Computed values

| Compound | Symmetry | System | Theory | Work of adhesion to Cu(001) by r2SCAN+rVV10 [J/m²] | Wetting ratio with Cu(001) by r2SCAN+rVV10 | Energy of the interface with Cu(001) by r2SCAN+rVV10 [J/m²] |
|---|---|---|---|---|---|---|
| HfNF | P21/m | partner: Cu(001) | r2SCAN+rVV10 | 0.40 | 0.10 | 2.38 |